Computed values

| Crystal | Space group | System | Method | avg. 1NN radial relaxation around the defect (+ outward, − inward) [Å] | Largest host-atom relaxation distance [Å] |
|---|---|---|---|---|---|
| Mn3PtN | P-4m2 | neutral Mn vacancy (site 2 of 2), 40-atom cell | DFT (PBEsol) | -0.002 | 0.080 |